Simulation summary

A neutral S monovacancy (site 3 of 6) in Ga3AlS6 (space group Cm) (30-atom cell) was studied in HSE03, where its calculated max. energy gap near E_F equals 1.500 eV and its calculated electronic gap between occupied and empty levels equals 1.500 eV.
A neutral C vacancy (site 1 of 6) in SnSi5C6 (space group P3m1) (48-atom cell) was studied in DFT-LDA, where its calculated max. energy gap near E_F equals 0.421 eV and its calculated electronic gap between occupied and empty levels equals 0.421 eV.